Computed values

Fe2Co8Ni (#12) by r2SCAN+SOC -> Fe orbital magnetic moment (spin quantization axis along [0.12 0 1]) 0.058 Bohr magnetons, Ni orbital magnetic moment (spin quantization axis along [0.12 0 1]) 0.044 Bohr magnetons, Fe orbital magnetic moment (spin quantization axis along b) 0.058 Bohr magnetons
Ba3(AsO4)2 (#166), tungsten replacing arsenic, in the growth that favours it most by r2SCAN with HSE06 band edges -> formation energy with the Fermi level at midgap -0.22 eV
Y2Pt4AuGa3 (#115) by r2SCAN -> principal EFG component Vzz at the Au site -16.6 ×10²¹ V/m², asymmetry parameter of the electric field gradient at Au 0.00, magnitude of CQ(Au) 219 MHz, highest-frequency Au NQR line 110 MHz
Nb5Ga13 (#65) by HSE06+SOC -> thermopower of the undoped material at 600 K assuming DOS-proportional scattering -4 μV K⁻¹, thermopower of the undoped material at 900 K assuming DOS-proportional scattering 0 μV K⁻¹
Co2S3 (#148) by r2SCAN -> TC 99 K, Weiss temperature 39 K, energy width of the spin-wave spectrum 301 meV
Mn2Rh3Pt4 (#12) by r2SCAN -> principal EFG component Vzz at the Mn site -0.27 ×10²¹ V/m², asymmetry parameter of the electric field gradient at Mn 0.60
CaSn5Te6 (#12) by r2SCAN+rVV10 -> rms displacement u_rms of Te along [100] at T = 298 K 0.117 Å, r.m.s. amplitude of vibration of tellurium parallel to the b axis at 298 K 0.114 Å, 298 K rms displacement ⟨u_c²⟩^(1/2) of tellurium atoms 0.119 Å
Zr3Co8Ga (#160) by r2SCAN+SOC -> magnetocrystalline anisotropy energy per unit volume 0.13 MJ/m³, E_MCA 0.016 meV per magnetic atom, anisotropy field 0.49 T, magnetic hardness parameter 0.61
tetragonal YSi2(001) on top of Cu3VSe4(100) by r2SCAN+rVV10 (remark: this method failed a lab check: work of separation) -> work of separation 0.92 J m⁻²
La3CuGe3 (#44) by r2SCAN -> mean Bader effective charge QB of La 1.34 e, mean Bader effective charge QB of Cu -0.55 e, mean Bader effective charge QB of Ge -1.16 e
LaAu3Al7 (#167) by r2SCAN -> principal EFG component Vzz at the Au site -6.99 ×10²¹ V/m², asymmetry parameter of the electric field gradient at Au 0.66
SmAuGe (#186) by r2SCAN -> principal EFG component Vzz at the Au site 31.6 ×10²¹ V/m², asymmetry parameter of the electric field gradient at Au 0.00, magnitude of CQ(Au) 418 MHz, highest-frequency Au NQR line 209 MHz, principal EFG component Vzz at the Ge site 0.75 ×10²¹ V/m²
Sc4IrAu2 (#166) by r2SCAN -> magnitude of CQ(Au) 18.3 MHz, highest-frequency Au NQR line 9.17 MHz
In3GaO6 (#206), chlorine replacing oxygen, in the growth that favours it most by r2SCAN with HSE06 band edges (remark: further charges may be stable) -> formation energy in the +1 charge state with the Fermi level at the valence band maximum -0.84 eV
Li2CoFeO4 (#74) by r2SCAN+U -> separation of the two highest valence bands in the VBM spin channel 0.00 eV
BaPd2Au (R-3m), 197Au Mössbauer spectrum by r2SCAN -> quadrupole splitting ΔEQ of Au 3.59 mm/s, principal EFG component Vzz at the Au site 33.8 ×10²¹ V/m², asymmetry parameter of the electric field gradient at Au 0.00
Y5Mg4Au (#123), 197Au Mössbauer spectrum by r2SCAN -> quadrupole splitting ΔEQ of Au -1.40 mm/s, principal EFG component Vzz at the Au site -13.2 ×10²¹ V/m², asymmetry parameter of the electric field gradient at Au 0.00
Ti2MnPt9 (#123) by r2SCAN+SOC -> Mn orbital magnetic moment (spin quantization axis along a) 0.027 Bohr magnetons, Mn orbital moment for magnetization along the c axis 0.030 Bohr magnetons
Sc4AuSiC2 (P-6m2) by r2SCAN -> principal EFG component Vzz at the Au site 26.8 ×10²¹ V/m², asymmetry parameter of the electric field gradient at Au 0.00, magnitude of CQ(Au) 354 MHz, highest-frequency Au NQR line 177 MHz
AuSb4 (#14), 197Au Mössbauer spectrum by r2SCAN+rVV10 -> quadrupole splitting ΔEQ of Au 1.21 mm/s, principal EFG component Vzz at the Au site 10.2 ×10²¹ V/m², asymmetry parameter of the electric field gradient at Au 0.84
Ba3Pd (Imm2) by r2SCAN+rVV10 -> density of electronic states at εF 0.57 per eV per atom
YIrSn2 (Cmcm), 193Ir Mössbauer spectrum by r2SCAN -> quadrupole splitting ΔEQ of Ir 1.99 mm/s, principal EFG component Vzz at the Ir site 12.2 ×10²¹ V/m², asymmetry parameter of the electric field gradient at Ir 0.58
InAsS3 (#36), sulfur vacancy, site 4a at 0 0.08 0.34 by r2SCAN+rVV10 with HSE06 band edges -> zero-phonon line energy E_ZPL for capture of a hole by the defect with charge 0 0.87 eV
Bi2GeO5 (#15), holes by r2SCAN+SOC (remark: The holes are so heavy that they may hop rather than move in bands, which the calculation assumes) -> max. power factor/τ (T = 300 K) 12 ×10¹⁰ W/(m K² s), max. power factor/τ (T = 600 K) 13 ×10¹⁰ W/(m K² s), max. power factor/τ (T = 900 K) 14 ×10¹⁰ W/(m K² s)